amorphous phase of InGaZnO4 (270 K/ps quench), O atom (bonded to 1 In and 3 Zn at 1.93 to 2.34 Å), quenched, defect-free, sample ID 6 by r²SCAN with semicore states (remark: such values missed their lab check; a learned potential made the glass) -> quadrupole coupling C_Q of ¹⁷O 2.67 MHz